In the lab, CaO (Fm-3m) shows a Poisson's ratio of 0.212 (rock salt, 298 K, Hill average of single-crystal constants, ultrasonic pulse), a longitudinal speed of sound of 8.12 km/s (rock salt, polycrystal), a transverse speed of sound of 4.932 km/s (rock salt, 298 K, Hill average of single-crystal constants, ultrasonic pulse) and a Debye temperature of 674.4 K (rock salt, single crystal, 298 K, from elastic constants, Hill average from single-crystal constants). When rock-salt CaO is calculated with DFT (PBEsol), the Poisson's ratio (Voigt–Reuss–Hill average) is 0.219, the aggregate compressional wave velocity V_P is 8.055 km s⁻¹, the polycrystalline transverse sound velocity is 4.833 km s⁻¹ and the θ_D^el is 667.8 K.
We ran DFT (PBEsol) on a 2D slab of NiO (-1.5% in-plane biaxial strain) and found that its average distance from each atom to its closest neighbor is 1.858 Å, its vertical distance between the top and bottom atoms is 0.000 Å, its smallest first-neighbour distance of oxygen is 1.858 Å and its longest O–X distance (X = first-shell neighbor) is 1.858 Å.
When a 2D slab of ordered HfTe₁.₅S₁.₅ is calculated with DFT (LDA), the electronic DOS in a window of about ±0.2 eV centered on the Fermi energy is 0.232 states/eV per atom.
When InBi in Pm-3m is calculated with DFT (LDA), the electronic DOS in a window of about ±0.2 eV centered on the Fermi energy is 0.577 states/eV per atom and the Fermi-surface average of v_F is 11.13 10⁵ m/s.